We ran sX-LDA on ordered AgInS₀.₅Te₁.₅ (C2) (1.5 GPa) and found that its calculated band-gap energy is 1.0 eV.

We ran PET-OMat-S (machine-learned potential) on VCuSe₂ (P6₃mc) and found that its average volume per atom is 18 Å^3/atom.

When Cu₂CdPbS₄ (I4̄2m) (keeping the Cu₂CdGeS₄ lattice) is calculated with hybrid DFT (HSE06), the calculated direct band gap is 0.397 eV.

We ran PET-MAD-S 1.6+D3(BJ) (machine-learned potential) on vacancy-ordered double perovskite Rb₂TeBr₆ and found that its average volume per atom is 34 Å^3/atom.

We ran TM on Ge₂Si₂C (R3m) (+2.4% biaxial strain parallel to (0001), zero out-of-plane strain) and found that its N(E) within ~0.2 eV of E_F is 0.111 states/eV per atom.

We ran DFT-PBEsol on Fe₂Co₃Pt (P4mm) (remark: doubtful: it relaxed to a cell whose proportions differ from the given one's by over 8%) and found that its elastic modulus C13 is 204.5 GPa, its elastic modulus C33 is 266.4 GPa, its elastic modulus C44 is 143.8 GPa, its largest on-site spin moment is 2.738 μ_B, its ν_H is 0.323 and its polycrystalline longitudinal elastic wave velocity v_l is 5.509 km s⁻¹.

We ran PET-OMAD-S (machine-learned potential) on Ga₂AlB₃N₂P₄ (Cm) ((001) biaxial strain, ε = +1.5%) and found that its energy relative to the unstrained structure is 4.403 meV per atom and its mean biaxial stress (tension positive) is 3.599 GPa.

When BaSrTeBr₂ (P2/m) is calculated with GLLB-SC, the m_e* is 0.60 mₑ.